| crystal | system | method | remark | result |
|---|---|---|---|---|
| N$_{2}$/hydroxylated wz-ZnO(0001) with a bridging OH coverage of 5.6 nm⁻² | intact molecule, surface coverage 0.92 nm^-2 | RPBE-D3//r2SCAN+rVV10 | not checked against measurements; the slab has an unscreened polarization field | E$_{ad}$ (negative values indicate attraction to the surface) -0.17 eV |
| W(CO)$_{6}$ on W(110) precovered with 0.5 ML O in threefold hollow sites, (2×1) cell | intact molecule, surface coverage 0.88 nm^-2 | rev-vdW-DF2 | not checked against measurements; at best metastable, as a reacted form is lower in r2SCAN+rVV10 | E$_{ad}$ (negative values indicate attraction to the surface) -0.70 eV |
| Sc(acac)3 adsorbed on Al/Sc-terminated Al3Sc(111) precovered with 3.4 C2H5 per nm² | 2.03 nm² cell, acac: acetylacetonate | r2SCAN+rVV10//rev-vdW-DF2 | the same calculation in rev-vdW-DF2 missed its lab check on clean surfaces; the layer rearranges into a higher form than its reference, and a lower one may exist | adsorption energy, with more negative values meaning stronger binding -1.48 eV; change in E$_{ads}$ with respect to the pristine surface (positive = less strongly bound) 1.63 eV |
| CH$_{3}$CH$_{2}$CH$_{3}$(ads) on CoSi$_{2}$(110) with Co/Si termination | - | optB88-vdW//rev-vdW-DF2 | the same calculation in rev-vdW-DF2 missed its lab check | adsorption energy, with more negative values meaning stronger binding -0.45 eV; formation energy ΔE$_{f}$ with respect to gaseous CH$_{4}$ and H$_{2}$ 0.88 eV |
| Mo(CO)6 adsorbed on α-cristobalite SiO2(101) with 4.9 F per nm² | coverage 0.61 per nm², intact | RPBE-D3//r2SCAN+rVV10 | not checked against measurements | E$_{ad}$ (negative values indicate attraction to the surface) -0.44 eV |
| SiH$_{3}$CH$_{3}$ on Si-precovered (8.9 nm⁻²), Si-terminated Mo$_{3}$Si(110) | A = 1.35 nm² | RPBE//rev-vdW-DF2 | the same calculation in rev-vdW-DF2 missed its lab check on clean surfaces | adsorption energy, with more negative values meaning stronger binding 0.17 eV |
| SiH$_{3}$CH$_{3}$ adsorbed on Si-terminated PtSi(011) (axes b < a < c) precovered with 5.1 F per nm² | A = 1.58 nm² | rev-vdW-DF2 | this method missed its lab check on clean surfaces; it may split as it lands | adsorption energy, with more negative values meaning stronger binding -0.40 eV |
| NbF5 adsorbed on Si-terminated NbSi2(10-12) precovered with 16.9 Nb per nm² | 1.53 nm² cell | r2SCAN+rVV10//rev-vdW-DF2 | the same calculation in rev-vdW-DF2 missed its lab check on clean surfaces; the surface itself rearranges; an adsorbed state may be short-lived; it may split as it lands; the layer has a lower arrangement that the search missed; the layer is metastable | adsorption energy, with more negative values meaning stronger binding -5.85 eV |
| EtSH adsorbed on bare zinc-blende ZnS(110) | coverage 0.82 per nm², intact | r2SCAN+rVV10 | this method missed its lab check | E$_{ad}$ (negative values indicate attraction to the surface) -1.05 eV |
| O$_{3}$ on the (111) surface of iridium precovered with 2.9 PF$_{3}$ species per nm² | A = 1.03 nm² | RPBE//rev-vdW-DF2 | the same calculation in rev-vdW-DF2 missed its lab check on clean surfaces; a stray imaginary mode, so a lower structure may lie near; an adsorbed state may be short-lived; it may split as it lands | adsorption energy, with more negative values meaning stronger binding -1.59 eV; change in E$_{ads}$ with respect to the pristine surface (positive = less strongly bound) 0.16 eV |
| Ta(NMe2)5 adsorbed on Ge(100)-(2×1), with one OH and one H on each dimer, and every OH on the same side of the row | intact molecule, surface coverage 0.78 nm^-2 | HSE06-D3//r2SCAN+rVV10 | not checked against measurements; at best metastable, as a reacted form is lower in r2SCAN+rVV10 | E$_{ad}$ (negative values indicate attraction to the surface) -1.02 eV |
| AlCl3 adsorbed on the mixed aluminum/iridium-terminated (110) face of IrAl already covered with 2.9 CH2CHCH2 species per square nanometer | 1.02 nm² cell | RPBE//rev-vdW-DF2 | the same calculation in rev-vdW-DF2 missed its lab check on clean surfaces | adsorption energy, with more negative values meaning stronger binding -1.00 eV; change in E$_{ads}$ with respect to the pristine surface (positive = less strongly bound) 0.08 eV |
| NiCl$_{2}$* on H-precovered Ni-terminated δ-Ni$_{2}$Si(100) (cell axes ordered b < a < c, 11.5 H per nm²) | A = 1.05 nm² | RPBE//rev-vdW-DF2 | the same calculation in rev-vdW-DF2 missed its lab check on clean surfaces | adsorption energy, with more negative values meaning stronger binding -1.44 eV; change in E$_{ads}$ with respect to the pristine surface (positive = less strongly bound) 1.31 eV |
| NH3 adsorbed on Rh(111) precovered with 11.9 O per nm² | 1.01 nm² cell | RPBE//rev-vdW-DF2 | the same calculation in rev-vdW-DF2 missed its lab check on clean surfaces | adsorption energy, with more negative values meaning stronger binding -0.85 eV; change in E$_{ads}$ with respect to the pristine surface (positive = less strongly bound) -0.26 eV |
| MoCp(CO)2(NO) adsorbed on Mo(321) precovered with 10.8 H per nm² | 1.67 nm² cell | RPBE//rev-vdW-DF2 | the same calculation in rev-vdW-DF2 missed its lab check on clean surfaces; an adsorbed state may be short-lived | adsorption energy, with more negative values meaning stronger binding -1.41 eV |
| CH$_{2}$CNH(ads) on RuAl(110) with Al/Ru termination | - | RPBE//rev-vdW-DF2 | the same calculation in rev-vdW-DF2 missed its lab check | adsorption energy, with more negative values meaning stronger binding -1.58 eV; formation energy w.r.t. CH$_{4}$(g) + NH$_{3}$(g) + H$_{2}$(g) 2.85 eV |
| adsorbed Si$_{2}$Cl$_{6}$ on Si-terminated TaSi$_{2}$(10$\bar{1}$2) carrying 15.7 pre-adsorbed F per nm² | A = 1.53 nm² | RPBE//rev-vdW-DF2 | the same calculation in rev-vdW-DF2 missed its lab check on clean surfaces; the surface itself rearranges; the layer rearranges into a lower form than its reference; the layer has a lower arrangement that the search missed; the search may have missed a lower arrangement of the layer; may include a further rebuilding of the surface | adsorption energy, with more negative values meaning stronger binding 0.21 eV; change in E$_{ads}$ with respect to the pristine surface (positive = less strongly bound) -0.20 eV |
| Ti(CH3)2Cp2 adsorbed on Si-terminated C54-TiSi2(111) precovered with 3.9 N(CH3)2 per nm² | A = 1.82 nm² | r2SCAN+rVV10//rev-vdW-DF2 | the same calculation in rev-vdW-DF2 missed its lab check on clean surfaces; the search may have missed a lower arrangement of the layer | adsorption energy, with more negative values meaning stronger binding -0.61 eV; change in E$_{ads}$ with respect to the pristine surface (positive = less strongly bound) 0.09 eV |
| ZrCl$_{4}$ on GaN(10$\bar{1}$0) with each top-layer Ga capped by one F and each top-layer N by one H | intact molecule, surface coverage 1.01 nm^-2 | HSE06-D3//r2SCAN+rVV10 | not checked against measurements; at best metastable, as a reacted form is lower in r2SCAN+rVV10 | E$_{ad}$ (negative values indicate attraction to the surface) -1.75 eV |
| Sn(NMe2)4 adsorbed on hydroxylated β-Ga2O3(010), with 5.8 terminal OH and 5.8 bridging OH per nm² | coverage 0.73 per nm², intact | r2SCAN+rVV10 | not checked against measurements | E$_{ad}$ (negative values indicate attraction to the surface) -1.63 eV |
| Ru(EtCp)2 adsorbed on hydroxylated bixbyite In2O3(111), with 3.4 bridging OH per nm² | coverage 0.56 per nm², intact | rev-vdW-DF2//r2SCAN+rVV10 | not checked against measurements | E$_{ad}$ (negative values indicate attraction to the surface) -0.95 eV |
| SiH2(NHtBu)2 adsorbed on bare β-Si3N4(0001) | coverage 0.67 per nm², intact | RPBE-D3//r2SCAN+rVV10 | not checked against measurements; partly dissociated, with a bond stretched by over 18%; the surface is metastable, as it has a lower form; at best metastable, as a reacted form is lower in r2SCAN+rVV10 | E$_{ad}$ (negative values indicate attraction to the surface) -5.00 eV |
| Ru(dmpd)2 adsorbed on Ru(10-15) precovered with 11.8 H per nm² | 1.69 nm² cell, dmpd: 2,4-dimethylpentadienyl | rev-vdW-DF2 | this method missed its lab check on clean surfaces; an adsorbed state may be short-lived | adsorption energy, with more negative values meaning stronger binding -2.34 eV |
| Ni(iPr-dad)2 adsorbed on Ni/Si-terminated NiSi(111) precovered with 1.3 N(CH3)2 per nm² | 1.54 nm² cell, iPr-dad: 1,4-diisopropyl-1,4-diazabutadiene | RPBE//rev-vdW-DF2 | the same calculation in rev-vdW-DF2 missed its lab check on clean surfaces | adsorption energy, with more negative values meaning stronger binding 0.63 eV; change in E$_{ads}$ with respect to the pristine surface (positive = less strongly bound) -0.26 eV |
| Hf(NEtMe)4 adsorbed on bare Pd(111) | intact molecule, surface coverage 0.61 nm^-2 | rev-vdW-DF2 | the same calculation in r2SCAN+rVV10 missed its lab check | E$_{ad}$ (negative values indicate attraction to the surface) -3.00 eV |
| NF$_{3}$* on rutile TiO$_{2}$(110) chlorinated with 2.6 on-top and 2.6 bridging Cl per nm² | intact molecule, surface coverage 0.87 nm^-2 | RPBE-D3//r2SCAN+rVV10 | not checked against measurements; depends on the slab's thickness | E$_{ad}$ (negative values indicate attraction to the surface) -0.15 eV |
| CH$_{3}$CCH adsorbed on the Al-terminated NiAl(100) surface | - | r2SCAN+rVV10//rev-vdW-DF2 | the same calculation in rev-vdW-DF2 missed its lab check | adsorption energy, with more negative values meaning stronger binding -2.96 eV; formation energy ΔE$_{f}$ with respect to gaseous CH$_{4}$ and H$_{2}$ 2.35 eV |
| InMe3 adsorbed on bare amorphous HfO2 | coverage 0.84 per nm², intact | RPBE-D3//r2SCAN+rVV10 | not checked against measurements; one small patch, and a learned potential made the glass; at best metastable, as a reacted form is lower in r2SCAN+rVV10 | E$_{ad}$ (negative values indicate attraction to the surface) -1.15 eV |
| EtOH adsorbed on AlN(10-10), with one OH on each top Al and one H on each top N | intact molecule, surface coverage 1.08 nm^-2 | rev-vdW-DF2//r2SCAN+rVV10 | not checked against measurements; the surface is metastable, as it has a lower form | E$_{ad}$ (negative values indicate attraction to the surface) -0.65 eV |
| OH adsorbed on F-terminated Si(111), with one F on each top Si atom | intact molecule, surface coverage 0.87 nm^-2 | rev-vdW-DF2//r2SCAN+rVV10 | not checked against measurements; an idealized termination; a bond of the surface opens | E$_{ad}$ (negative values indicate attraction to the surface) -2.65 eV |
| pyridine adsorbed on fluorinated bixbyite Y2O3(111), with 9.3 F per nm² | intact molecule, surface coverage 0.52 nm^-2 | HSE06-D3//r2SCAN+rVV10 | not checked against measurements; one of several forms of this termination | E$_{ad}$ (negative values indicate attraction to the surface) -1.15 eV |
| Ta(NMe2)5 adsorbed on bare TiN(111), ending in Ti | intact molecule, surface coverage 0.68 nm^-2 | r2SCAN+rVV10 | this method missed its lab check; the slab's magnetism is unchecked; the slab's magnetism is probably much exaggerated; at best metastable, as a reacted form is lower in r2SCAN+rVV10 | E$_{ad}$ (negative values indicate attraction to the surface) -1.17 eV |